| crystal | system | method | remark | result |
|---|---|---|---|---|
| amorphous Hf2Si2O5N2 network | one He atom, at one cell's bottleneck, in a ring of 1 Hf, 5 Si, 4 N and 2 O atoms, centred 1.98 Å from the nearest atom of the undisturbed glass, closest contact He to O 2.17 Å | PBE0-D3(BJ) on r2SCAN+rVV10 geometries | not checked against measurements; a learned potential made the glass | barrier to permeation (highest point of the easiest path through the glass, relative to the free gas) 0.53 eV; barrier to diffusion (highest point of the easiest path through the glass, relative to the lowest site) 0.52 eV |
| amorphous SiOCN with 11% H (modelled as Si40O40N18C10H14) | one CO molecule, at one cell's bottleneck, in a ring of 8 Si, 2 C, 1 N and 5 O atoms, centred 1.94 Å from the nearest atom of the undisturbed glass, closest contact C to H 2.32 Å | PBE0-D3(BJ) on r2SCAN+rVV10 geometries | not checked against measurements; the glass is a bond-switching model; for the intact gas, which may also react with the glass | barrier to permeation (highest point of the easiest path through the glass, relative to the free gas) 0.94 eV; barrier to diffusion (highest point of the easiest path through the glass, relative to the lowest site) 1.34 eV |
| amorphous Nb2O5 | one triplet O2 molecule, at one cell's bottleneck, in a ring of 7 Nb and 7 O atoms, centred 2.05 Å from the nearest atom of the undisturbed glass, closest contact O to O 2.31 Å | r2SCAN+rVV10 | not checked against measurements; a learned potential made the glass; bonds of the glass change; the search can miss sites where the gas takes an electron or reacts | barrier to permeation (highest point of the easiest path through the glass, relative to the free gas) 1.43 eV; barrier to diffusion (highest point of the easiest path through the glass, relative to the lowest site) 1.75 eV; zero-point correction to the barrier to permeation 0.06 eV |
| amorphous GeSe network | one Ar atom, at one cell's bottleneck, in a ring of 7 Ge and 6 Se atoms, centred 2.15 Å from the nearest atom of the undisturbed glass, closest contact Ar to Ge 2.80 Å | r2SCAN on r2SCAN+rVV10 geometries | not checked against measurements; a learned potential made the glass; bonds of the glass change | barrier to permeation (highest point of the easiest path through the glass, relative to the free gas) 2.72 eV; barrier to diffusion (highest point of the easiest path through the glass, relative to the lowest site) 2.05 eV |